DFT results

Task: estimate the DFT (r2SCAN) result for O8Sn3Ti (space group P3m1).
Answer: formation energy from the elements -1.80 eV/atom

Task: estimate the HSEsol result for a (110) slab of AlN2Sc (about 8 Å thick ({100} on the underlying cubic axes), with Y for the outermost Sc).
Answer: E_vac − E_VBM 2.40 eV

Q: What does DFT-PBE give for CNNb2 (space group R-3m)?
A: The average DOS within approximately ±0.2 eV of the Fermi level is 0.309 states/eV per atom and the mean Fermi speed is 7.318 10⁵ m/s.

Task: estimate the DFT-PBEsol result for Li6NaSc (space group R-3m).
Answer: formation energy from the elements 0.15 eV/atom

Q: What does DFT (r2SCAN) give for a neutral vacant Na site (next to 4 Ag, 1 Se and 4 Te) in Ag4Na4SSeTe2 (space group I4mm) (24-atom cell)?
A: The average outward movement of the atoms coordinating the defect site is -0.006 Å and the maximum host-atom displacement is 0.100 Å.

Q: What does PBE0@PBE give for a (11-20)-oriented surface of lithium borocarbide (space group P6_3/mmc) (6.9 Å film)?
A: The E_vac − E_CBM is 2.79 eV.

Q: What does DFT (r2SCAN) give for a neutral vacant S site (site 1 of 4) in Hf3S8Zr (space group P-3m1) (36-atom cell, from the pure elements) (remark: doubtful: it includes the strain energy of another functional's geometry)?
A: The formation enthalpy is 4.32 eV.

Task: estimate the DFT-PBEsol result for a two-dimensional crystal of SnTe4Zr.
Answer: vacuum work function 5.29 eV

Task: estimate the DFT (LDA) result for an Al-on-Mg substitution in chalcopyrite As2MgSn (space group I-42d) (1 in 8).
Answer: calculated largest energy gap near the Fermi level 0.274 eV and calculated gap between the highest occupied and lowest unoccupied levels 0.000 eV

Q: What does DFT-PBEsol give for AlAsGa2Li2 (space group P3m1)?
A: The average DOS within approximately ±0.2 eV of the Fermi level is 0.205 states/eV per atom.

Q: What does DFT-PBE give for Mo2WO9 (space group Cmmm)?
A: The G_H is 105.7 GPa, the isotropic Young's modulus in the Voigt–Reuss–Hill (VRH) scheme is 261.6 GPa, the maximum zone-centre vibrational frequency of the computational cell is 902.9 cm⁻¹, the ν_VRH is 0.238, the isotropic aggregate V_P is 8.066 km/s and the transverse elastic wave velocity in the polycrystal is 4.732 km/s.

Task: estimate the DFT-PBEsol result for a (10-10)-oriented surface of CaMgO2 (space group R-3m) (4.6 Å film).
Answer: average nearest-neighbor distance ⟨d_NN⟩ 2.034 Å, slab thickness between the outermost nuclei 4.140 Å and shortest nearest-neighbor distance 1.870 Å